Q: What does TASK give for an O vacancy with added 2 H near the interface of amorphous HfO2 on amorphous In2O3 (2.4 Å into the amorphous In2O3 from interface 1) (remark: one site in one model; the glass itself may hold the carrier; the passivant doesn't stay bonded at the defect; a nearby site is lower; a lower state of another sort isn't counted; the same calculation in HSE06 missed its lab check)?
A: The thermodynamic charge-state transition energy (+4/+2) measured from the valence band top of amorphous In2O3 is 1.53 eV.